Simulation summary

the gas-phase oxidative addition IrCl3 + H2O → IrH(OH)Cl3 by ωB97X-D3(BJ) => Hirshfeld charge on the Ir in the product 0.43 e